Computed values

| crystal | space group | theory | result |
|---|---|---|---|
| Sc5HfAl2 | Pbam | r²SCAN | mean Bader basin volume (Sc) 15.0 Å³; mean Bader basin volume (Hf) 30.8 Å³; mean Bader basin volume (Al) 33.1 Å³ |
| BaMgAgGe2 | I-4m2 | r²SCAN | nearest neighbours (Ge–Ge) 2.55 Å; nearest neighbours (Ag–Ge) 2.76 Å; nearest neighbours (Mg–Ge) 2.76 Å; nearest neighbours (Ba–Ge) 3.48 Å |
| Tl3YBi2S6 | C2/m | r²SCAN+rVV10 | energy above hull 0.0 meV/atom; cohesive energy 3.83 eV/atom; density 6.86 g/cm³; formation energy with spin-orbit coupling -0.819 eV/atom |
| Ac4TiO4Se4 | C2/m | r²SCAN | hole mass (at 6° from the normal to the bc plane) 0.70 m_e; hole mass (along b) 6.1 m_e; hole mass (at 6° from c) 6.3 m_e |
| LaYbSe3 | Cmcm | r²SCAN+rVV10 | log moment slope with log volume -0.45; hydrostatic bulk modulus 62.7 GPa |
| Ca2MgPt2Ge3 | Cm | r²SCAN | states at the Fermi level per eV per atom of its element (Ca 3d) 0.32; states at the Fermi level per eV per atom of its element (Pt 5d) 0.20; states at the Fermi level per eV per atom of its element (Ge 4s) 0.032; states at the Fermi level per eV per atom of its element (Ge 4p) 0.36 |
| Hf7Bi | I4/mmm | r²SCAN | mean Bader charge (Hf) 0.20 e; mean Bader charge (Bi) -1.40 e |
| CaMgGeCl6 | P4_2nm | r²SCAN+rVV10 shifted to the HSE06 gap | refractive index at 589 nm (across c) 1.93; refractive index at 589 nm (along c) 1.96 |
| Tl3La2HoTe6 | C2/m | r²SCAN+rVV10 | nearest neighbours (Ho–Te) 3.08 Å; nearest neighbours (La–Te) 3.21 Å; nearest neighbours (Tl–Te) 3.42 Å |
| CaNi4Si4 | I4/m | r²SCAN | quadrupole coupling size (Ni) 5.15 MHz; highest NQR line (Ni) 2.71 MHz; field gradient Vzz (Si) -1.89 ×10²¹ V/m²; field gradient's asymmetry (Si) 0.96 |
| RbMnGaF6 | P312 | r²SCAN+U | elastic constant (C11) 75.6 GPa; elastic constant (C12) 45.1 GPa; elastic constant (C13) 21.7 GPa; elastic constant (C33) 36.6 GPa; elastic constant (C44) 14.2 GPa; elastic constant (C15) -5.7 GPa |
| Pr2Mn3Cu9As7 | P-6 | r²SCAN | electrons per atom (filled shells, Pr 5d) 2.3; band centre from the Fermi level (filled shells, Pr 5d) -3.68 eV; electrons per atom (filled shells, Mn 3d) 5.5; band centre from the Fermi level (filled shells, Mn 3d) -3.73 eV; electrons per atom (filled shells, Cu 3d) 9.7; band centre from the Fermi level (filled shells, Cu 3d) -3.65 eV |